Computed values

formula & space group & theory & remark & result \\
\hline
LaY5Nb2O14 & C2/m & PBEsol & - & hole eff. mass (directional harmonic avg.) 1.959 m0 \\
Rh₂FeCr & Pmmm & PBEsol & doubtful & cell volume per atom 12 Å3/atom \\